With PBE, we obtain for CsB₂C₆ in Amm2, no. 38 ([010] axis strained by +1.6%, remaining dimensions unchanged) (remark: doubtful) an E(ε) − E(0) of 2.937 meV atom⁻¹.